{"formula": "P21/m V2O5(001) on R-3m Ge4As2Te7(0001)", "xc": "r2SCAN+rVV10", "work of interfacial separation [J/m2]": 0.41, "shortest distance across the interface [angstrom]": 2.90, "interfacial dipole [eV]": 2.65}
{"formula": "LaAlO3/Na0.5Ag0.5SbO3 heterojunction on a (001) Na0.5Ag0.5SbO3 substrate", "xc": "a dielectric-dependent hybrid + spin-orbit coupling", "valence-band edge of the first layer above that of the second layer [eV]": -0.443, "calculated band gap of the first layer [eV]": 5.428, "calculated band gap of the second layer [eV]": 1.638}
{"formula": "P-3m1 PtSe2(0001) on I41/a BaWO4(101)", "xc": "r2SCAN+rVV10", "remark": "this method failed a lab check: work of separation", "work of interfacial separation [J/m2]": 0.27}
{"formula": "P42/mnm MoO2(101) on F-43m GaP(110)", "xc": "r2SCAN+rVV10", "remark": "this method failed a lab check: work of separation", "work of interfacial separation [J/m2]": 0.98}
{"formula": "Fm-3m Al(111) on P6/mmm LaGa2(0001)", "xc": "r2SCAN+rVV10", "work of interfacial separation [J/m2]": 2.14, "shortest distance across the interface [angstrom]": 3.09, "contact potential difference V_CPD [eV]": 0.67}
{"formula": "Cmcm CaPtO3(110) on Ia-3 Dy2O3(110)", "xc": "r2SCAN+rVV10", "work of interfacial separation [J/m2]": 2.76, "shortest distance across the interface [angstrom]": 2.02, "interfacial dipole [eV]": 1.26}
{"formula": "Pt(111) in contact with LaAlO3(11−20) (rhombohedral perovskite type)", "xc": "r2SCAN+rVV10", "remark": "this method failed a lab check: a work of adhesion's change between two substrates", "work of separation (WoS) [J/m2]": 1.37, "work of adhesion (capped at twice the metal surface energy) [J/m2]": 1.37, "angle of contact [degrees]": 110}
{"formula": "P-6m2 NbN(10-10) on F-43m ZnSe(110)", "xc": "r2SCAN+rVV10", "shortest distance across the interface [angstrom]": 2.09, "interfacial dipole [eV]": -0.19}
{"formula": "InAlP2(001) covered by LaSi", "xc": "r2SCAN with HSE06 band edges", "remark": "this method failed a lab check: a barrier's change between two contacts on one III–V crystal; this method failed a lab check: a barrier's change between two nitrides or other such compounds on Si or Ge", "φBn [eV]": 0.81, "φBp [eV]": 1.42}
{"formula": "Fm-3m ThN(111) on Fm-3m LaP(100)", "xc": "r2SCAN+rVV10", "shortest distance across the interface [angstrom]": 2.95, "interfacial dipole [eV]": 0.27}
{"formula": "R-3 In6WO12(12-3-1) on R-3m AgScO2(01-12)", "xc": "r2SCAN+rVV10", "work of interfacial separation [J/m2]": 1.58, "shortest distance across the interface [angstrom]": 2.07, "interfacial dipole [eV]": 0.65}
{"formula": "Pna21 BeSiN2(010) on Pnma PbBr2(100)", "xc": "r2SCAN+rVV10 with HSE06 band edges", "valence-band edge of the film above that of the substrate [eV]": -0.20}
{"formula": "InGaP2(001) covered by NiGe", "xc": "r2SCAN with HSE06 band edges", "remark": "this method failed a lab check: a barrier's change between two contacts on one III–V crystal; this method failed a lab check: a barrier's change between two nitrides or other such compounds on Si or Ge", "φBn [eV]": 0.84, "φBp [eV]": 0.89}
{"formula": "Pm-3m SrTiO3(110) on R-3c PrAlO3(10-14)", "xc": "r2SCAN+rVV10 with HSE06 band edges", "remark": "4f levels left out", "valence-band edge of the film above that of the substrate [eV]": 0.07, "conduction-band edge of the film above that of the substrate [eV]": -2.04}
{"formula": "amorphous Hf0.5Si0.5O1.71N0.19 on 4H-SiC", "xc": "r2SCAN with hybrid band edges", "remark": "a learned potential made the glass; this method failed a lab check: barrier for electrons", "electron tunneling barrier [eV]": 1.293}
{"formula": "Pnma SrY2O4(001) on P41212 SiO2(100)", "xc": "r2SCAN+rVV10 with HSE06 band edges", "valence-band edge of the film above that of the substrate [eV]": 1.12, "conduction-band edge of the film above that of the substrate [eV]": -1.13}
{"formula": "Pm-3m YMg(110) on Pm-3m YbHg(110)", "xc": "r2SCAN+rVV10", "work of interfacial separation [J/m2]": 2.25, "shortest distance across the interface [angstrom]": 3.09, "contact potential difference V_CPD [eV]": 0.46}
{"formula": "P-3m1 Pr2O3(0001) on P-4m2 HgCdTe2(001) [zincblende (100)]", "xc": "r2SCAN+rVV10", "work of interfacial separation [J/m2]": 0.36, "shortest distance across the interface [angstrom]": 2.53, "interfacial dipole [eV]": -0.31}
{"formula": "Pnma GeS(100) on C2/c Ta2O5(100)", "xc": "r2SCAN+rVV10 with HSE06 band edges", "valence-band edge of the film above that of the substrate [eV]": 3.57, "conduction-band edge of the film above that of the substrate [eV]": 0.58}
{"formula": "AgSc/SiO2 interface", "xc": "r2SCAN with HSE06 band edges", "remark": "a learned potential made the glass; doubtful", "φBp [eV]": 5.846}
{"formula": "boron impurity on the Si site at an abrupt Si(110)/SiO2 interface", "case": "0.8×10¹⁴ per cm²", "xc": "r2SCAN", "remark": "a nearly equal site gives another shift; includes band bending; an idealized interface; this method failed its lab check", "dopant-induced potential step at the SiO2/Si interface (positive when SiO2 bands rise relative to Si) [eV]": 0.25}
{"formula": "P42/mnm ZnF2(100) on Fm-3m ZrO2(111)", "xc": "r2SCAN+rVV10 with HSE06 band edges", "valence-band edge of the film above that of the substrate [eV]": -1.73, "conduction-band edge of the film above that of the substrate [eV]": -0.57}
{"formula": "C in place of Si at the interface of NiSi(100) on Si(111)", "case": "1.3×10¹⁴ per cm²", "xc": "r2SCAN", "remark": "another sort of site lies lower; an idealized interface; this method failed its lab check", "electron Schottky barrier height shift, doped minus undoped [eV]": 0.09}
{"formula": "Al3Sc(111) in contact with Ta2Si(112) (CuAl2 type)", "xc": "r2SCAN+rVV10", "work of separation (WoS) [J/m2]": 3.18, "work of adhesion (capped at twice the metal surface energy) [J/m2]": 3.00, "angle of contact [degrees]": 0, "interface spacing [angstrom]": 2.05}